polar orthorhombic (Pca21) ZrO2 with Ta on 12.5% of the cation sites and N on 6.25% of the anion sites, stress-free, one quasi-random Zr28Ta4O60N4 cell, uniform polarization reversal with the polar and spacer layers swapping roles
functional: r²SCAN
remark: the same calculation in r2SCAN+rVV10 missed its lab check; another path to the same state is lower; real films switch at far lower fields
ideal coercive field from the steepest point of the switching energy profile, forward: 9.7 MV/cm
Ec (intrinsic, max. path slope, backward): 6.3 MV/cm

polar orthorhombic (Pca21) HfO₂ with Y on 3.12% of the cation sites and Nb on 3.12% of the cation sites, stress-free cell, one SQS of composition Hf₃₀YNbO₆₄, uniform +P to -P reversal, polar ↔ spacer layers
functional: PBEsol
remark: the same calculation in r2SCAN+rVV10 missed its lab check; another path to the same state is lower; real films switch at far lower fields
ideal coercive field from the steepest point of the switching energy profile, forward: 15.2 MV/cm
Ec (intrinsic, max. path slope, backward): 15.8 MV/cm

polar orthorhombic (Pca21) Hf0.5Zr0.5O2 with Al on 6.25% of the cation sites and compensating vacancies on 1.56% of the O sites, (111) film at 0% biaxial strain, one quasi-random Hf15Zr15Al2O63 cell, uniform polarization reversal with the polar and spacer layers swapping roles
functional: r²SCAN
remark: the same calculation in r2SCAN+rVV10 missed its lab check; another path to the same state is lower; real films switch at far lower fields
ideal coercive field from the steepest point of the switching energy profile, forward: 8.5 MV/cm
Ec (intrinsic, max. path slope, backward): 6.4 MV/cm

FE-phase ZrO₂ (Pca21) with [La] = 6.25% of cation sites, compensating [V_O] = 1.56% of O sites and the dopants filling consecutive cation c-planes one by one, homogeneous switching via polar/spacer layer exchange, stress-free Zr₃₀La₂O₆₃ cell
functional: r²SCAN+rVV10
remark: this method missed its lab check; real films switch at far lower fields
ideal coercive field from the steepest point of the switching energy profile, forward: 8.4 MV/cm
Ec (intrinsic, max. path slope, backward): 7.8 MV/cm

Gd-doped polar orthorhombic Hf₀.₅Zr₀.₅O₂ (Pca2₁) with Gd on 6.25% of cation sites and charge-compensating vacancies on 1.56% of O sites, film orientation (111), biaxial strain -1%, one Hf₁₅Zr₁₅Gd₂O₆₃ SQS, switching path: uniform, via Pbcm, oxygen through the cation planes
functional: PBEsol
remark: the same calculation in r2SCAN+rVV10 missed its lab check; real films switch at far lower fields
ideal coercive field from the steepest point of the switching energy profile, forward: 16.8 MV/cm
Ec (intrinsic, max. path slope, backward): 16.0 MV/cm

Bi-doped polar orthorhombic Hf₀.₅Zr₀.₅O₂ (Pca2₁) with Bi on 12.5% of cation sites and charge-compensating vacancies on 3.12% of O sites, zero pressure, single Hf₁₄Zr₁₄Bi₄O₆₂ SQS realization, uniform (no nucleation or domain walls) switching through the tetragonal phase
functional: r²SCAN+rVV10
remark: this method missed its lab check; real films switch at far lower fields
ideal coercive field from the steepest point of the switching energy profile, forward: 10.5 MV/cm
Ec (intrinsic, max. path slope, backward): 8.5 MV/cm

polar orthorhombic (space group No. 29) Hf₀.₅Zr₀.₅O₂ with Ca on 3.12% of cation sites, compensating V_O on 1.56% and uncompensated V_O on 1.56% of O sites, stress-free cell, one SQS of composition Zr₁₆Hf₁₅CaO₆₂, uniform +P to -P reversal, polar ↔ spacer layers
functional: r²SCAN
remark: the same calculation in r2SCAN+rVV10 missed its lab check; real films switch at far lower fields
ideal coercive field from the steepest point of the switching energy profile, forward: 9.5 MV/cm
Ec (intrinsic, max. path slope, backward): 8.2 MV/cm

polar orthorhombic (Pca21) HfO₂ with 12.5% Ce on the cation sites, the dopants filling adjacent cation planes in turn, normal to the b axis, mechanically free Hf₂₈Ce₄O₆₄ cell, single-domain switching by way of Pbcm, oxygen traversing the cation layers
functional: r²SCAN
remark: the same calculation in r2SCAN+rVV10 missed its lab check; real films switch at far lower fields
ideal coercive field from the steepest point of the switching energy profile, forward: 16.6 MV/cm
Ec (intrinsic, max. path slope, backward): 16.7 MV/cm